Calculated properties

Task: estimate the HSE06+D3 result for ClH32I7N8O32 in C2, monoclinic.
Answer: formation enthalpy -0.4 eV per atom

Q: What does DFT-r2SCAN give for Sr3Ir2O9 in R-3c?
A: The formation enthalpy is -1.9 eV per atom.